Calculated properties

| Formula | Symmetry | Case | Theory | Work function [eV] |
|---|---|---|---|---|
| TiNi6Zn5 | Cmmm | (601) surface, no spin | r²SCAN | 4.80 |